Computed values

| crystal | symmetry | system | method | remark | result | measured |
|---|---|---|---|---|---|---|
| MgLa2GeO6 | R-3 | Sn substituting for Mg, 1 in 4 | GGA-PBEsol | - | substitution energy 6.09 eV | - |
| RuCo$_8$ | I4/mmm | - | GGA-PBEsol | - | energy of formation 0.10 eV per atom | - |
| SrCl$_4$ | P-1 | tellurium dopant on a chlorine site (site 3 of 4), substitution level 1/24 | GGA-PBEsol | - | substitution energy 0.85 eV | - |
| (10-11)-oriented Sn$_4$Bi$_2$P surface | R-3m | film thickness 7.4 Å | r²SCAN | - | work function 4.18 eV | - |
| (0 0 1)-oriented InCdBr$_3$ surface | Pnma | film thickness 15.1 Å | r²SCAN | - | surface energy 0.07 J/m² | - |
| (10-10)-oriented HfPdAs surface | P-62m | film thickness 17.2 Å | r²SCAN | - | work function 3.90 eV | - |
| Cu$_4$P$_4$As$_7$N | P1 | - | PET-MAD-S 1.6 (machine-learned potential) | - | energy of formation 0.08 eV per atom | - |
| (11-20)-oriented TiTa$_2$Ru$_4$Al surface | R-3m | film thickness 10.9 Å | HSE06 | - | density of states within about 0.2 eV of the Fermi level 0.357 states/eV per atom | - |
| Ga$_4$Al$_4$As$_7$Sb | Cm | neutral missing arsenic atom (site 7 of 7), pure-element reservoirs, 32-atom supercell | r²SCAN | - | defect formation energy 3.97 eV | - |
| RuO2 | C2/m | (100) surface, 20.7 Å film | rev-vdW-DF2 | - | work function 5.91 eV | RuO2 (P42/mnm): work function = 4.9 eV |
| (0 1 0)-oriented CdGePAs surface | Cc | film thickness 8.2 Å | N12 | - | electron affinity 4.06 eV | - |
| Hf$_2$Ru$_6$C | Fm-3m | - | GGA-PBEsol | - | bulk modulus 276 GPa | - |
| AgIn$_5$ | Cmmm | - | MACE-MPA-0 (machine-learned potential) | - | shear modulus (Hill average) 3.96 GPa; Young's modulus (Hill average) 11.49 GPa; Poisson's ratio (Hill average) 0.450; longitudinal speed of sound in a polycrystal 2.410 km/s; transverse speed of sound in a polycrystal 0.729 km/s; elastic Debye temperature 84.25 K | - |
| (1 0 0)-oriented ZrIrAs surface | Imm2 | film thickness 8.3 Å | GGA-PBEsol | - | work function 4.40 eV | - |
| ScInGaAlO$_6$ | R3 | - | r²SCAN | - | hole mass (harmonic mean over directions) 1.079 m_e; shear modulus (Hill average) 89.08 GPa; Young's modulus (Hill average) 222.8 GPa; highest zone-centre vibration of the computed cell 706.5 cm⁻¹; energy of mixing from In2GaAlO6 and Sc2GaAlO6 in the R-3 structure 5.753 meV/atom; Poisson's ratio (Hill average) 0.251 | - |
| (1 1 0)-oriented HoOH surface | F-43m | film thickness 3.7 Å | r²SCAN | - | surface energy 0.97 J/m² | - |
| TaSnSe$_4$ | C2/m | free-standing 2D crystal, 2 layers thick | rVV10 | doubtful | work function 5.52 eV | - |
| YRhPt | Imma | neutral Y vacancy, 36-atom cell, from the pure elements | PET-OMat-S (machine-learned potential) | - | defect formation energy 2.13 eV | - |
| (1 0 0)-oriented KNaMoO$_2$F$_4$ surface | P4/nmm | film thickness 12.0 Å | r²SCAN | doubtful: the cells may differ in a second way, such as a distortion that only some of them made, so their differences needn't come from the stated change | surface energy 0.14 J/m² | - |
| La$_2$Co$_2$O$_5$ | C2/c | - | HSE06 | - | largest spin moment on one atom 2.610 μB | - |
| La$_2$AlSi | Amm2 | - | PBEsol+SOC | - | energy of formation -0.59 eV per atom | - |
| (1 1 0)-oriented TaNi$_2$Al$_3$ surface | P4/mmm | film thickness 8.1 Å | HSE06 | - | density of states within about 0.2 eV of the Fermi level 0.469 states/eV per atom | - |
| (1 1 0)-oriented Fe$_2$Ni$_3$Cu surface | P4/mmm | film thickness 3.5 Å | N12 | doubtful: it includes the strain energy of another functional's geometry | surface energy 2.42 J/m² | - |
| (0 1 0)-oriented Pb$_2$SnS$_3$ surface | Pmmn | film thickness 18.6 Å | GGA-PBEsol | - | surface energy 0.39 J/m² | - |